DFT results

Calculations on SnPt3S6Se2 (P3m1, #156) with GFN1-xTB (tight binding) (remark: doubtful: it relaxed to a cell whose proportions differ from the given one's by over 8%) yield a volume of 17.0 Å³ per atom.
With PET-OMAD-S (machine-learned potential), we obtain for HgBiP (P3m1, #156) a volume of 24.7 Å³ per atom.